Computed values

bare β-Si3N4(10-10), surface N atom (bonded to 2 Si, and to Ga of the adsorbate; level with the adsorbate-free surface's top heavy atom; one of 2 alike) beside reacted GaMe3 (split into CH3Ga (on N) and 2 × CH3 (on Si)), coverage 0.76 per nm² by r2SCAN on r2SCAN+rVV10 geometries (remark: other products may be lower) -> ground-state Bader charge of N -2.10 e, QTAIM charge of N in the presence of the core hole, including the hole's charge -1.61 e
wurtzite gallium mononitride, zinc-scandium pair (Zn_Ga–Sc_Ga), in the q = -1 charge state by r²SCAN -> net atomic charge from Bader analysis for one N atom 1.2 Å from the center of the defect -1.65 e, net atomic charge from Bader analysis for one N atom 2.2 Å from the center of the defect -1.67 e, avg. Bader charge (2 N sites, 2.6 Å from defect center) -1.61 e, net atomic charge from Bader analysis for one Ga atom 2.8 Å from the center of the defect 1.61 e, avg. Bader charge (2 N sites, 3.2 Å from defect center) -1.67 e, net atomic charge from Bader analysis for one N atom 3.5 Å from the center of the defect -1.61 e
wurtzite aluminium nitride, vacancy-scandium pair (V_Al–Sc_Al), in the q = -3 charge state by r²SCAN -> net atomic charge from Bader analysis for one N atom 1.7 Å from the center of the defect -2.15 e, net atomic charge from Bader analysis for one N atom 1.9 Å from the center of the defect -2.32 e, avg. Bader charge (2 Al sites, 2.7 Å from defect center) 2.39 e, avg. Bader charge (2 N sites, 2.7 Å from defect center) -2.28 e, avg. Bader charge (2 N sites, 3.1 Å from defect center) -2.33 e, net atomic charge from Bader analysis for one Al atom 3.4 Å from the center of the defect 2.40 e
hexagonal boron nitride, oxygen-oxygen pair (O_N–O_N), defect charge 0, lattice constants taken from experiment by r²SCAN -> net atomic charge from Bader analysis for one N atom 3.0 Å from the center of the defect -2.23 e, net Bader charge of one boron atom located 3.1 Å from the center of the defect, for the lower-valued of 2 kinds of site there 1.43 e, B QTAIM charge (single atom, 3.1 Å from the defect centre, higher-valued of 2 site types there) 2.21 e, net atomic charge from Bader analysis for one N atom 3.1 Å from the center of the defect -2.21 e, net atomic charge from Bader analysis for one N atom 3.4 Å from the center of the defect -2.21 e, net atomic charge from Bader analysis for one N atom 3.5 Å from the center of the defect -2.22 e
NH2/H-terminated Si(100)-(2×1) (one of each per dimer, all NH2 on the same side of the dimer row), surface N atom (bonded to 2 H, and to C of the adsorbate; 0.8 Å above the adsorbate-free surface's top heavy atom; one of 2 alike) beside reacted hexafluorobutadiene (turned into C4H4F6N2 (with H4N2 from the slab, on Si)), coverage = 0.85/nm2 by r2SCAN on r2SCAN+rVV10 geometries (remark: other products may be lower) -> ground-state Bader charge of N -1.25 e, QTAIM charge of N in the presence of the core hole, including the hole's charge -1.28 e, initial-state N 1s CLS range over like atoms (max − min) 0.27 eV
Ir(111), with a quarter layer of O in fcc hollows (2×2), N atom (bonded to 2 H and C, and to Ir of the surface; donating 2 H bonds to O) of intact adsorbed tBuNH2, coverage 0.98 per nm² by r2SCAN on r2SCAN+rVV10 geometries -> ground-state Bader charge of N -1.12 e, QTAIM charge of N in the presence of the core hole, including the hole's charge -1.24 e, change in adsorbate Bader electron population from the ground state to the core-hole state (overestimates electron transfer) 0.42
bare Ge(100), with buckled dimers (p(2×2)), N atom (in C2H6N; bonded to 2 C, and to Ge of the surface) of the adsorbed product of the step Hf(NMe2)3* → Hf(NMe2)2* + NMe2* (earlier: Hf(NMe2)4 dissociates at its bond to NMe2), coverage 0.78 per nm² by r2SCAN on r2SCAN+rVV10 geometries (remark: the product may have lower forms) -> ground-state Bader charge of N -1.24 e, QTAIM charge of N in the presence of the core hole, including the hole's charge -1.20 e, change in adsorbate Bader electron population from the ground state to the core-hole state (overestimates electron transfer) 0.32
amorphous SiO2 with 4.1 F atoms/nm², N atom (bonded to 2 H and C, and to Si of the surface; donating an H bond to O) of intact adsorbed (3-aminopropyl)triethoxysilane, coverage = 0.69/nm2 by r2SCAN on r2SCAN+rVV10 geometries (remark: one small patch, and a learned potential made the glass; the surface is metastable, as it has a lower form) -> ground-state Bader charge of N -1.30 e, QTAIM charge of N in the presence of the core hole, including the hole's charge -1.29 e, change in adsorbate Bader electron population from the ground state to the core-hole state (overestimates electron transfer) 0.14